Calculated properties

Compound	Space group	System	Method	Remark	Result
α-quartz SiO$_{2}$	P3$_{2}$21	Ga$_\text{Si}$–H$_\text{i}$ pair, spin magnetic moments of 1 and 0 μB in charge states -1 and -2, respectively, metastable in charge state -2	DFT-HSE06	it has rearranged away from the named sites; one charge is never the lowest (negative U); the pair isn't bound at some charges; such values missed their lab check	full width at half maximum of the emission band at 0 K for hole capture at charge -2 0.63 eV
the reaction HCOOH* + Cl* → HCOO* + HCl* on Rh(111) precovered with 6.0 Cl per nm²	-	1.01 nm² cell	rev-vdW-DF2	this method missed its lab check on clean surfaces' barriers	ΔE‡ from the separately adsorbed reactants 0.87 eV; E$_{TS}$ − E(separately adsorbed products) 0.45 eV; transition-state energy relative to that on the clean surface, both referenced to the gas phase 0.55 eV
the reaction CHCNC* → CHC* + CN* on Ru(10-15)	-	-	r2SCAN+rVV10//rev-vdW-DF2	the same calculation in rev-vdW-DF2 missed its lab check	energy barrier for the surface reaction from the adsorbed initial state 0.64 eV
Σ27 (115)[1-10] symmetric tilt grain boundary in CsCl-type RuAl	-	-	PBEsol + Landauer transport	the same calculation in r2SCAN missed its lab check on pure metals' clean boundaries; its magnetic state is unsure	area-specific resistance 0.701 fΩ m²; 1 − T̄ (T̄ = mean electron transmission probability) 47.7 %; Landauer conductance divided by cross-sectional area 0.6804 ×10¹⁵ S/m²
N on O's site in a stack of monoclinic HfO$_{2}$(010) between TiN(001) electrodes	-	2.1 Å from the outermost atomic plane of the electrode at interface 1, coordinated by 3 Hf and 1 Ti, 9.4×10¹³ cm⁻²	DFT-HSE06	one site in one model; includes another atom's leaving its site; includes a wider rearrangement of the stack; not checked against measurements	ΔE$_{f}$ at the gate-electrode Fermi level, N$_{2}$ and O$_{2}$ molecules as references 1.55 eV
1,2,4-triazole adsorbed on Si(100)-(2×1), with one OH and one H on each dimer, and every OH on the same side of the row	-	coverage 0.85 per nm², intact	ωB97M-V//r2SCAN+rVV10	not checked against measurements	binding energy to the surface (negative if bound) -0.81 eV
gaseous HiPr-fmd	-	name: N,N'-diisopropylformamidine	ωB97X-D3(BJ)	-	length of the shortest C-H bond 1.101 Å; length of the longest C–H bond 1.112 Å; r(C–C) 1.529 Å; length of the shortest C-N bond 1.269 Å; length of the longest C–N bond 1.460 Å; R_N–H 1.006 Å
the reaction Sc(Me-amd)* → Sc* + Me-amd* on Sc/Si-terminated ScSi(010) (axes c < a < b)	-	Me-amd: N,N'-dimethylacetamidinate	rev-vdW-DF2	the program warned about an electronic state	Sc–N distance in the transition state, breaking bond 4.13 Å; magnitude of the imaginary frequency at the transition state in the rigid-slab approximation 37 1/cm; net Bader charge on the adsorbate in the activated complex -0.50 e; zero-point energy contribution to the forward activation barrier 0.04 eV